formula	space group	system	functional	exfoliation energy in HSE06 without a dispersion term [meV/Å²]
RbCu(OH)₄	No. 12	scheme: MBD-FI, parts: layers	HSE06 without dispersion (on r2SCAN+rVV10's structures)	22.6
tungstenite (tungsten disulfide)	No. 194	scheme: MBD-FI, parts: layers	HSE06 without dispersion (on r2SCAN+rVV10's structures)	-3.3